Crystal & Space group & System & Functional & Largest lasting moment of a d shell in the paramagnet [μB] & Largest instantaneous moment of a d shell [μB] & Mass enhancement of the quasiparticles \\
\hline
MgTi5 & P-6m2 & at 15 GPa & PBEsol+DMFT & 0.131 & 1.714 & 1.173 \\